gas-phase ion-pair formation e⁻ + Mg(EtCp)(OH) → Mg(OH)⁺ + EtCp⁻ + e⁻ by ωB97M-V//ωB97X-D3(BJ) (remark: not checked against measurements) => thermodynamic threshold (T = 0 K) 9.15 eV
gas-phase dissociative ionization e⁻ + MgH(NEt2) → Mg(NEt2)⁺ (rearranged) + H + 2 e⁻ by ωB97M-V//ωB97X-D3(BJ) (remark: not checked against measurements) => thermodynamic threshold (T = 0 K) 9.60 eV
fragmentation of gaseous ZnCl(OAc) into ZnCl and OAc⁻ upon electron capture by CCSD(T)//ωB97X-D3(BJ) (remark: not checked against measurements) => thermodynamic threshold (T = 0 K) 1.40 eV
gas-phase dissociative ionization e⁻ + PtCl2(cod) → PtCl(cod) + Cl⁺ + 2 e⁻, cod: 1,5-cyclooctadiene by r2SCAN-D4//ωB97X-D3(BJ) (remark: not checked against measurements) => thermodynamic threshold (T = 0 K) 16.76 eV
gas-phase dissociative ionization e⁻ + LaH(tBu)2 → LaH(tBu)⁺ (rearranged) + tBu + 2 e⁻ by r2SCAN-D4//ωB97X-D3(BJ) (remark: not checked against measurements) => thermodynamic threshold (T = 0 K) 7.03 eV
the gas-phase dissociative electron attachment e⁻ + WOCl4(py) → WCl4(py)⁻ + O, py: pyridine by r2SCAN-D4//ωB97X-D3(BJ) (remark: not checked against measurements) => thermodynamic threshold (T = 0 K) 4.12 eV
gas-phase dissociative electron attachment e⁻ + NbF4(OiPr) → NbF4 + OiPr⁻ by r2SCAN-D4//ωB97X-D3(BJ) (remark: not checked against measurements) => thermodynamic threshold (T = 0 K) 2.40 eV
gas-phase ion-pair formation e⁻ + Cu(nacnac)(CNMe) → Cu(CNMe)⁻ (as loosely held pieces) + nacnac⁺ (rearranged) + e⁻, CNMe: methyl isocyanide, nacnac: N,N'-dimethyl-2,4-pentanediiminato by ωB97M-V//ωB97X-D3(BJ) (remark: not checked against measurements) => thermodynamic threshold (T = 0 K) 7.72 eV
gas-phase dissociative ionization e⁻ + ScH(NMe2)2 → Sc(NMe2)2 + H⁺ + 2 e⁻ by PBE0-D3(BJ)//ωB97X-D3(BJ) (remark: not checked against measurements) => thermodynamic threshold (T = 0 K) 16.68 eV
gas-phase dissociative ionization e⁻ + SeCl(OSiMe3) → SeCl⁺ + OSiMe3 + 2 e⁻ by B2GP-PLYP-D3(BJ)//ωB97X-D3(BJ) (remark: not checked against measurements) => thermodynamic threshold (T = 0 K) 12.18 eV
gas-phase dissociative ionization e⁻ + TeCl(OtBu) → TeCl⁺ + OtBu + 2 e⁻ by r2SCAN-D4//ωB97X-D3(BJ) (remark: not checked against measurements) => thermodynamic threshold (T = 0 K) 10.96 eV
gas-phase dissociative ionization e⁻ + As(NEtMe)2(OH) → As(NEtMe)(OH)⁺ + NEtMe + 2 e⁻ by B2GP-PLYP-D3(BJ)//ωB97X-D3(BJ) (remark: not checked against measurements) => thermodynamic threshold (T = 0 K) 8.66 eV